RhMg₂GeSi (C2/m); DFT-r2SCAN; Vzz(Si): 2.53 ×10²¹ V/m²; asymmetry parameter of the electric field gradient at Si: 0.48
Al₄Si (I4/m); DFT-r2SCAN; Vzz(Al): 0.43 ×10²¹ V/m²; asymmetry parameter of the electric field gradient at Al: 0.79; Al quadrupolar coupling magnitude: 1.54 MHz; highest-frequency Al NQR line: 0.420 MHz; Vzz(Si): -0.44 ×10²¹ V/m²; asymmetry parameter of the electric field gradient at Si: 0.00
Au₃Rb₆BrCl₂ (C2/m); r2SCAN+rVV10; Vzz(Br): 0.71 ×10²¹ V/m²; asymmetry parameter of the electric field gradient at Br: 0.02; Br quadrupolar coupling magnitude: 5.30 MHz; highest-frequency Br NQR line: 2.65 MHz; Vzz(Cl): 0.178 ×10²¹ V/m²; asymmetry parameter of the electric field gradient at Cl: 0.31
CrRu (Cmmm); DFT-r2SCAN; Vzz(Cr): -2.78 ×10²¹ V/m²; asymmetry parameter of the electric field gradient at Cr: 0.24; Cr quadrupolar coupling magnitude: 10.1 MHz; highest-frequency Cr NQR line: 5.08 MHz; Vzz(Ru): 2.15 ×10²¹ V/m²; asymmetry parameter of the electric field gradient at Ru: 0.23
C₂₀H₁₀Br₂N₂ (C2/c); r2SCAN+rVV10; Vzz(N): -9.91 ×10²¹ V/m²; asymmetry parameter of the electric field gradient at N: 0.31; N quadrupolar coupling magnitude: 4.90 MHz; highest-frequency N NQR line: 4.05 MHz; Vzz(Br): 78.0 ×10²¹ V/m²; asymmetry parameter of the electric field gradient at Br: 0.11
RbK3Na2As2 (P3m1); r2SCAN+rVV10; Vzz(Rb): -2.09 ×10²¹ V/m²; asymmetry parameter of the electric field gradient at Rb: 0.00; Rb quadrupolar coupling magnitude: 6.76 MHz; highest-frequency Rb NQR line: 3.38 MHz
Sn₂OF₂ (P4₂/nmc); DFT-r2SCAN; Vzz(F): 4.44 ×10²¹ V/m²; asymmetry parameter of the electric field gradient at F: 0.27
ZnPdLa₄ (F4̄3m); DFT-r2SCAN; Vzz(Pd): 14.0 ×10²¹ V/m²; asymmetry parameter of the electric field gradient at Pd: 0.00; Pd quadrupolar coupling magnitude: 223 MHz; highest-frequency Pd NQR line: 66.9 MHz; Vzz(Zn): 1.17 ×10²¹ V/m²; asymmetry parameter of the electric field gradient at Zn: 0.00
La₃S₅ (P6₃/mcm); DFT-r2SCAN; Vzz(La): -4.05 ×10²¹ V/m²; asymmetry parameter of the electric field gradient at La: 0.57; La quadrupolar coupling magnitude: 20.2 MHz; highest-frequency La NQR line: 4.17 MHz
GaHgSeCl (P3m1); r2SCAN+rVV10; Vzz(Cl): 20.7 ×10²¹ V/m²; asymmetry parameter of the electric field gradient at Cl: 0.00; Cl quadrupolar coupling magnitude: 40.9 MHz; highest-frequency Cl NQR line: 20.5 MHz
GdRa₂SbO₆ (Fm3̄m); DFT-r2SCAN; Vzz(Ra): 0.00 ×10²¹ V/m²; Vzz(Gd): 0.00 ×10²¹ V/m²; Vzz(Sb): 0.00 ×10²¹ V/m²; Vzz(O): 7.16 ×10²¹ V/m²; asymmetry parameter of the electric field gradient at O: 0.00; O quadrupolar coupling magnitude: 4.43 MHz
CsB₃S₅ (P2₁2₁2₁); DFT-r2SCAN; Vzz(Cs): -2.68 ×10²¹ V/m²; asymmetry parameter of the electric field gradient at Cs: 0.93; Cs quadrupolar coupling magnitude: 0.222 MHz; highest-frequency Cs NQR line: 0.043 MHz